Computed values

Crystal	Symmetry	System	Functional	Remark	Result
Cd2Hg3STe4	Cm	neutral Hg vacancy (site 1 of 3), 30-atom cell, from the pure elements	HSE06	doubtful: it includes the strain energy of another functional's geometry	defect formation enthalpy ΔH_f 2.09 eV
Mg2La3Al7	R-3m	Zn-on-Al substitution (7-fold site), 1 in 28	HSE06	-	average DOS within approximately ±0.4 eV of the Fermi level 0.307 states/eV per atom
ScZr3Sn2	P-4m2	neutral Sn vacancy, 24-atom cell	vdW-DF3-opt1	-	average DOS within approximately ±0.4 eV of the Fermi level 1.008 states/eV per atom
SrCF	C2/m	(010) surface, 4.1 Å film	r2SCAN+rVV10	-	valence band maximum below the vacuum level 5.05 eV
BeCdGe2P4	I-4	Hg-on-Cd substitution, 1 in 5	HSE06	-	calculated maximum bandgap in the neighbourhood of the Fermi energy 1.691 eV; calculated energy gap between occupied and unoccupied states 1.691 eV
VMo	Pm-3m	(110) slab, 10.7 Å film	r2SCAN+rVV10	-	average DOS within approximately ±0.2 eV of the Fermi level 0.865 states/eV per atom
RuRhNi2Al4	P4/mmm	Co-on-Ru substitution, 1 in 4	r²SCAN	-	average DOS within approximately ±0.4 eV of the Fermi level 0.393 states/eV per atom; spin polarization ratio near the Fermi energy 2.93 %; largest atomic spin magnetic moment 1.323 μB
Zr2TaSnSe8	Pm	-	rev-vdW-DF2	doubtful: it includes the strain energy of another functional's geometry	ΔE_f -0.92 eV per atom
Ta4W3Mo4	C2/m	neutral W vacancy (next to 3 Mo, 3 Ta and 2 W), 44-atom cell, from the pure elements	rev-vdW-DF2	doubtful: it includes the strain energy of another functional's geometry	defect formation enthalpy ΔH_f 4.10 eV
TaMoS4	Pc	-	rVV10	-	wavenumber of the lowest-lying optical phonon at the Brillouin zone centre (negative if imaginary) 104.5 cm⁻¹
Sc2V2O7	C2/m	S-on-O substitution (2-fold site), 14.3% S	HSE06	doubtful	calculated maximum bandgap in the neighbourhood of the Fermi energy 1.239 eV
Cs3IrO4	I4/mmm	Ru-on-Ir substitution, 1 in 4	r²SCAN	doubtful: the run may have ended in a false, metastable or unconverged electronic or spin state	average distance from the dopant site to its 4 nearest neighbors 1.836 Å
ZnTiN2	Pna2_1	(010) slab, 16.2 Å film	LDA	doubtful: it includes the strain energy of another functional's geometry	surface energy per unit area 1.90 J m⁻²
Sb2S2Te	R-3m	-	r2SCAN+D3(BJ)	-	CBM effective mass 0.15 m₀
HfFeCoGa	F-43m	Sn-on-Ga substitution, 1 in 8	PET-MAD-S 1.6 (machine-learned potential)	-	substitution energy 0.82 eV
Bi2Fe4O9	Pbam	-	PBEsol	not the ground state; doubtful: the moment doesn't fit the electron count, so bands are partly filled on this k-mesh	calculated energy gap between occupied and unoccupied states 0.000 eV
MnP-type PtSi	-	Cu-on-Pt substitution, 12.5% Cu	r²SCAN	-	a-axis length 5.556 Å; unit-cell parameter b 3.594 Å; unit-cell parameter c 5.958 Å; average distance from the dopant site to its 10 nearest neighbors 2.620 Å; volumetric strain based on volume per atom -1.356 %
BaZn2AlGe	I4mm	neutral Ge vacancy, 25-atom cell	HSE06	-	average DOS within approximately ±0.4 eV of the Fermi level 0.281 states/eV per atom
CuCoGaO4	Imma	Rh substituting for Co, 1 in 4	HSE06	not the ground state; doubtful	net spin magnetic moment per cell 14 μB; largest atomic spin magnetic moment 2.763 μB
MgSc4Ag	P4/mmm	-	HSE06	-	average DOS within approximately ±0.2 eV of the Fermi level 1.131 states/eV per atom
Li2MgCoF6	R3	-	r2SCAN+rVV10	-	largest atomic spin magnetic moment 2.687 μB
CoNi2Zn	R-3m	(11-20) surface, 3.8 Å film	r²SCAN	-	electron work function 3.99 eV
Ni2ZnSn2Pb2	Cm	-	MACE-MPA-0 (machine-learned potential)	-	volume 21.6 Å3/atom
LuCuAl	P-62m	(10-10) surface, 6.0 Å film	r²SCAN	-	surface energy per unit area 1.75 J m⁻²